With r2SCAN on HSE06 geometries, we obtain for a C atom occupying a Si lattice site next to a vacancy on the Si sublattice in alpha-quartz silica (No. 154) (charge -3, spin 1/2, about C1 symmetry, nucleus: O with 2 Si at 1.59 to 1.64 Å, 4.84 Å from the atom with the most spin) (remark: HSE06, which gave the structure, may spread the hole too far; in a test radical the isotropic part was over 25% off the all-electron value) an isotropic ¹⁷O hyperfine coupling a of -17.9 MHz and an axial ¹⁷O hyperfine coupling b (A∥ = a + 2b) of -3.10 MHz.
Calculations on interstitial Ru in monoclinic hafnium oxide (charge +3, spin 1/2, about Ci symmetry, nucleus: O with 1 Ru at 1.98 Å and 3 Hf at 2.19 to 2.22 Å, 1.98 Å from the atom with the most spin, mean of 2 alike) with PBEsol on HSE06 geometries yield an isotropic ¹⁷O hyperfine coupling a of -3.14 MHz, an axial ¹⁷O hyperfine coupling b (A∥ = a + 2b) of -12.8 MHz, a quadrupole coupling eQVzz/h of ¹⁷O of -3.57 MHz and a net spin on the atom (in its Voronoi cell) of 0.082 electrons.
Calculations on a Cl atom occupying an O lattice site next to a vacancy on the O sublattice in alpha-alumina (No. 167) (charge 0, spin 1/2, about C1 symmetry, nucleus: O with 4 Al at 1.82 to 2.04 Å, 3.31 Å from the atom with the most spin) with HSE06 yield an isotropic ¹⁷O hyperfine coupling a of -48.8 MHz, an axial ¹⁷O hyperfine coupling b (A∥ = a + 2b) of -5.13 MHz, a quadrupole coupling eQVzz/h of ¹⁷O of 2.79 MHz, a field-gradient asymmetry η of 0.40, a net spin on the atom (in its Voronoi cell) of 0.043 electrons and a net s spin on the atom (in its PAW sphere) of 0.005 electrons.